| formula | system | method | remark | lg of the rate of uptake on Si$_3$N$_4$ divided by the rate of uptake on SiO$_2$, T = 150 °C | lg of the rate of uptake on Si$_3$N$_4$ divided by the rate of uptake on SiO$_2$, T = 250 °C | lg of the rate of uptake on Si$_3$N$_4$ divided by the rate of uptake on SiO$_2$, T = 350 °C |
|---|---|---|---|---|---|---|
| amorphous Si$_3$N$_4$ film surface (4.3 NH$_2$/nm² and 4.3 NH/nm²) against amorphous SiO$_2$ film surface (4.1 OH/nm²) | initial uptake of HfCl4 with no inhibitor, precursor pressure at the surface 10 Pa | transition-state theory on r2SCAN+rVV10 (no better than guessing on published processes) | this method missed its lab check on sticking probabilities; first steps on ideal surfaces, not a film's selectivity; one patch of a glass that a learned potential made; the slab has a lower form; this approach missed its lab check on selectivity; uptake on Si3N4 may be too high | 0.0 | 0.0 | 0.0 |